Formula	Symmetry	Method	Result
MnGe3S2Se2	Imm2, #44	PBE	volume 20.8 Å^3/atom
In5SbSe2Te7	P3m1	r²SCAN+D3(BJ)	formation enthalpy -0.38 eV per atom